Computed values

| crystal | symmetry | theory | density of states at the Fermi level [per eV per atom] |
|---|---|---|---|
| rhombohedral Hf3Zr3TaN8 | No. 166 | DFT-r2SCAN | 0.24 |
| tetragonal Hf2RuAu | No. 123 | DFT-r2SCAN | 0.61 |
| YZr2Ga | Cmcm | DFT-r2SCAN | 0.95 |
| monoclinic Fe3CoPt6 | No. 11 | DFT-r2SCAN | 0.51 |
| Ba2Pd | I41/amd | DFT-r2SCAN | 0.60 |
| hexagonal Y6GaSb2 | No. 189 | r2SCAN+rVV10 | 0.76 |
| tetragonal MgPd2Sn | No. 123 | DFT-r2SCAN | 0.32 |
| monoclinic LaAg2IrO6 | No. 14 | DFT-r2SCAN | 0.40 |